DFT results

- SnGe2O6 in C2/c, +1% biaxial strain in the (001) plane: PET-MAD-S 1.6 (machine-learned potential) min. optical phonon freq. at Γ (imag. as negative) 79.45 cm-1
- B20 CoSi in P213: PBE min. optical phonon freq. at Γ (imag. as negative) 187.8 cm-1
- ceria (CeO2), +1.5% [110]/[001] shear strain: PBE min. optical phonon freq. at Γ (imag. as negative) 252.9 cm-1, direction-averaged optical dielectric constant 7.947, n_∞ (orientational average) 2.819 [experiment: unstrained CeO2 (cubic, Fm-3m): refractive index = 2.2 (at 5000 nm); unstrained CeO2 (fluorite, Fm-3m): electronic permittivity = 5.31]
- MnFeCo2 in P4/mmm: MEAM (force field) min. optical phonon freq. at Γ (imag. as negative) 196.9 cm-1
- ordered InTe0.5Se0.5, atomically thin sheet: PBEsol min. optical phonon freq. at Γ (imag. as negative) 33.74 cm-1
- MgY4P4O in P-43m: MACE-MPA-0 (machine-learned potential) min. optical phonon freq. at Γ (imag. as negative) 65.57 cm-1
- Mg2TiSiO6 in R3, +1% [0001] uniaxial strain: PBE min. optical phonon freq. at Γ (imag. as negative) 222.4 cm-1
- α-B in R-3m, +0.75% [1-100] uniaxial strain: CHGNet 0.3.0 (machine-learned potential) min. optical phonon freq. at Γ (imag. as negative) 276.6 cm-1
- rutile HfO2: PBE min. optical phonon freq. at Γ (imag. as negative) 90.44 cm-1
- Li2La in Fd-3m: WC min. optical phonon freq. at Γ (imag. as negative) 63.47 cm-1
- CsCl-type MgPd in Pm-3m, +1% uniaxial strain along [001]: EAM (force field) min. optical phonon freq. at Γ (imag. as negative) 277.1 cm-1
- Al3PAs2 in Imm2, +1% [100] uniaxial strain: PBE min. optical phonon freq. at Γ (imag. as negative) 97.01 cm-1, direction-averaged optical dielectric constant 9.085
- CaZnO2 in P-4m2, biaxial ε_∥ = +0.75%, (001) plane: MACE-MPA-0+D3(BJ) (machine-learned potential) min. optical phonon freq. at Γ (imag. as negative) 166.0 cm-1
- CdHg5S6 in Pm: PBE min. optical phonon freq. at Γ (imag. as negative) 23.55 cm-1
- wurtzite SiGe in P63mc, -2% uniaxial strain along [1-100]: PBE min. optical phonon freq. at Γ (imag. as negative) 69.18 cm-1
- Al2PAs in P-4m2, on the lattice of Ga2PAs: r2SCAN min. optical phonon freq. at Γ (imag. as negative) 93.60 cm-1
- yavapaiite-type BaSnP2O8, -4.5% [010] uniaxial strain: PBE min. optical phonon freq. at Γ (imag. as negative) -49.85 cm-1, direction-averaged optical dielectric constant 2.908, n_∞ (orientational average) 1.705
- ordered Mg0.75Zn0.25O in R-3m, +1% [11-20] uniaxial strain: PBE min. optical phonon freq. at Γ (imag. as negative) 108.5 cm-1
- ZnFe2Se4 in Fd-3m: PET-OMat-S (machine-learned potential) (remark: not the ground state) min. optical phonon freq. at Γ (imag. as negative) -29.71 cm-1
- cubic BaTiO3, biaxial ε_∥ = -1.6%, (001) plane: rigid-ion Morse (force field) min. optical phonon freq. at Γ (imag. as negative) 194.6 cm-1
- Mo4ZrN5 in Immm: PET-MAD-S 1.6 (machine-learned potential) min. optical phonon freq. at Γ (imag. as negative) -247.1 cm-1
- HfSnO4 in Cmmm, biaxial ε_∥ = -0.8%, (100) plane: PBE min. optical phonon freq. at Γ (imag. as negative) 116.5 cm-1, direction-averaged optical dielectric constant 4.485
- BN, atomically thin sheet, under an in-plane biaxial strain of +0.75%: PBEsol min. optical phonon freq. at Γ (imag. as negative) 804.4 cm-1
- δ-TiH2: PBEsol min. optical phonon freq. at Γ (imag. as negative) 1162 cm-1